Crystal; System; Functional; log10(kf/s⁻¹) at 200 °C; log10(kf/s⁻¹) at 300 °C; log10(kf/s⁻¹) at 400 °C; log10 kb (s⁻¹ per site, unit coverages) at 300 °C
surface reaction SiH2Cl_ads → SiHCl_ads + H_ads on single-crystal Mo(110); -; harmonic transition-state theory on RPBE//rev-vdW-DF2; 11.6; 11.8; 12.0; 8.4
the reaction cyclo[CH(O)CH2CH2CHCHCH]* → chd* + O* on Ru(10-15); chd: 1,3-cyclohexadiene; harmonic transition-state theory on RPBE//rev-vdW-DF2; 11.6; 11.9; 12.2; -3.2